Crystal; Space group; Functional; Remark; Result
C6H18MnN4Se3Sn; No. 2; r²SCAN+rVV10; -; "calculated minimum direct energy gap 1.53 eV; calculated band gap including spin-orbit coupling 1.50 eV"
RuNd3O7; No. 38; HSE06 hybrid DFT; 4f levels left out; calculated minimum direct energy gap 2.62 eV